Computed values

| Crystal | Space group | Functional | Calculated band gap [eV] |
|---|---|---|---|
| alpha-lithium aluminium oxide | R3̄m | evGW0 | 10.1 |